Calculated properties

formula	space group	case	method	remark	result
gaseous Ti(vinyl)Cl3	-	name: trichloro(vinyl)titanium	G0W0@ωB97X-D3(BJ)//ωB97X-D3(BJ)	not checked against measurements	binding energy of occupied level 7 (counted from the highest, with levels of like energy grouped) 13.6 eV; binding energy of occupied level 8 (counted from the highest, with levels of like energy grouped) 14.8 eV; binding energy of occupied level 9 (counted from the highest, with levels of like energy grouped) 16.3 eV; binding energy of occupied level 10 (counted from the highest, with levels of like energy grouped) 19.4 eV; binding energy of occupied level 11 (counted from the highest, with levels of like energy grouped) 24.6 eV; binding energy of occupied level 12 (counted from the highest, with levels of like energy grouped) 24.7 eV
amorphous indium gallium zinc oxide with an atomic ratio of In:Ga:Zn = 1:3:6	-	Ga atom (bonded to 4 O; 3.26 Å from the defect) at an O vacancy (charge +2; the missing O was bonded to 2 Ga and 1 Zn; nearest metals Ga at 1.6 Å, Ga at 2.0 Å, Zn at 2.4 Å, Ga at 3.3 Å and Zn at 3.3 Å)	HSE06 on r2SCAN geometries	such values missed their lab check; a learned potential made the glass; includes a lasting rearrangement of the glass; the sign means little, as η is near 1	quadrupole coupling C_Q of ⁷¹Ga 16.4 MHz
hydroxylated m-HfO2(-111) with 2.3 terminal OH, 2.3 bridging OH and 2.3 H2O per nm²	-	surface O atom (bonded to 2 H and Hf; donating an H bond to F; 0.2 Å above the adsorbate-free surface's top heavy atom) beside reacted HF (split into F (on Hf) and H (on O)), surface coverage 0.76 nm⁻²	HSE06 ΔSCF on r2SCAN+rVV10 geometries	its lab check passed, but had no case like this; other products may be lower	core-level O 1s binding energy (from the vacuum level of the adsorbate-free surface, calibrated to one measured line) 538.59 eV; core-level O 1s binding-energy shift (relative to the substrate's own line) 3.87 eV
TaC	Fm-3m	Br migration by the interstitial mechanism, at rest Br takes a site of C and pushes that atom out, at the highest saddle for diffusion in three dimensions, Br next to 4 C and 4 Ta	r2SCAN	rough, from a coarse k-mesh	relaxation volume 28.4 Å³